Task: estimate the B2GP-PLYP-D3(BJ)//ωB97X-D3(BJ) result for the gas-phase dissociative electron attachment e⁻ + SiHMe(OEt)2 → SiMe(OEt)2 + H⁻ (remark: not checked against measurements).
Answer: 0 K thermochemical threshold energy 3.46 eV

Q: What does DD-r2SCAN give for a H–C defect pair (H_i–C_O) in m-hafnium(IV) oxide (most stable geometry for each charge state) (remark: not checked against measurements)?
A: The relaxation volume at charge +1, Fermi level at the top of the valence band is 1.9 Å^3, the relaxation volume ΔV_rel of the +1 charge state, Fermi energy at the conduction band edge is 3.1 Å^3, the strain derivative of the defect formation energy, dE_f/dε, for biaxial tension in the (001) plane, q = +1, E_F at the VBM is -113 meV/% and the slope of defect formation energy vs. tensile strain, uniaxial stress along [100], charge +1, Fermi level at the valence band edge is -4 meV/%.